Calculations on vanadium on a silicon site at a coherent twin boundary (CTB) on (111) in SiC (F-43m) (rotational twin, charge state +1) with PBEsol on r2SCAN geometries (remark: not checked against measurements) yield a dopant segregation energy at the site closest to the fault plane, taken from the side of the polar fault with the lower dopant energy, negative values meaning segregation is favored of 0.119 eV and a dopant segregation energy at the most favorable site near the fault, taken from the side of the polar fault with the lower dopant energy, negative values meaning segregation is favored of 0.031 eV.
Calculations on Mn replacing Ga at the I2 fault, (0001) plane, in GaN (P6₃mc) (net charge -1 e) with PBEsol on r2SCAN geometries (remark: not checked against measurements) yield a dopant segregation energy at the site closest to the fault plane, taken from the side of the polar fault with the lower dopant energy, negative values meaning segregation is favored of 0.032 eV and a dopant segregation energy at the most favorable site near the fault, taken from the side of the polar fault with the lower dopant energy, negative values meaning segregation is favored of -0.017 eV.
With DFT (r2SCAN), we obtain for substitutional Mo solute on the Ru site at a coherent (10-11) twin boundary in Ru (P6₃/mmc) (remark: not checked against measurements) a segregation energy at the smaller site in the fault plane (negative = bound) of 0.110 eV and a segregation energy at the lowest-energy site near the fault (negative = bound) of -0.201 eV.
Calculations on S in place of one Rh atom 2.2 Å below the stepped Rh(211) surface (S relaxes off the site) with BEEF-vdW on rescaled rev-vdW-DF2 geometries (remark: the same calculation in rev-vdW-DF2 missed its lab check on pure metals; metastable, as the impurity lies over 1 eV lower away from the site; reference state: run without spin, though it may be magnetic) yield an energy change on moving the impurity to this site from an equivalent site 4.5 Å below the surface of -0.63 eV.
Calculations on Co/Si-terminated CoSi(100) with one Co atom 0.9 Å below the surface replaced by S (structural relaxation displaces sulfur from the site) with rev-vdW-DF2 (remark: this method missed its lab check on pure metals; metastable, as the impurity lies lower away from the site) yield an energy change on moving the impurity to this site from an equivalent site 4.3 Å below the surface of -4.01 eV.